According to r²SCAN+SOC, the (10-11) surface of Ca4Pt3 (R-3m) (8.3 Å film) has a density of states within about 0.2 eV of the Fermi energy of 0.542 states/eV per atom.
According to r²SCAN+SOC, Au2AgZn4(0001) surface (R-3m) (13.8 Å thin film) has a density of states within about 0.2 eV of the Fermi energy of 0.271 states/eV per atom.
According to DFT-r2SCAN, Ti2Al(10-10) surface (P-62m) (13.0 Å thin film) has a density of states within about 0.2 eV of the Fermi energy of 0.657 states/eV per atom.
At the r²SCAN+SOC level, ordered YTe0.5S0.5(11-20) surface (P6_3/mmc) (8.0 Å thin film) shows a density of states within about 0.2 eV of the Fermi energy of 0.638 states/eV per atom.
According to DFT-r2SCAN, the (311) face of tantalum metal (Ta) (Im-3m) (3.5 Å thin film) has a density of states within about 0.2 eV of the Fermi energy of 1.421 states/eV per atom.
According to DFT-PBEsol, Rh3GeBi2(100) surface (Cmc2_1) (11.6 Å thin film) has a density of states within about 0.2 eV of the Fermi energy of 0.700 states/eV per atom.
According to OFR2, a (10-10)-oriented film of Hf3RhCo2Al3 (around 12 Å in thickness, indices relative to the ordered structure's axes, outermost Hf exchanged for Ti) has a density of states within about 0.2 eV of the Fermi energy of 0.771 states/eV per atom.
At the DFT (LDA) level, rock-salt chromium mononitride(001) surface (Fm-3m) (18.2 Å thin film) (remark: not the ground state) shows a density of states within about 0.2 eV of the Fermi energy of 1.280 states/eV per atom, a spin polarisation near the Fermi level of 63.65 % and a largest single-site spin moment (m_max) of 2.289 μB.